HISS predicts that interstitial hydrogen close to the interface between Si<sub>3</sub>N<sub>4</sub> and GaN(1-100) (5.8 Å into the GaN from interface 2, bonded to 1 Ga + 1 N at charge +1, bonded to 3 Ga at charge -1) (remark: one site in one model; shallow levels aren't counted) has an equilibrium charge state with E<sub>F</sub> = E<sub>VBM</sub> of GaN of 1 e and a stable defect charge state at E<sub>F</sub> = E<sub>C</sub> of GaN of -1 e.